Simulation summary

Task: estimate the AM05 result for Cl6 Nb1 Rb1 (No. 148) (remark: doubtful).
Answer: average electron effective mass 1.90 m_e

Q: What does PBEsol give for Co2 Cu1 V1 Zr2 (No. 12)?
A: The incompressibility is 177 GPa.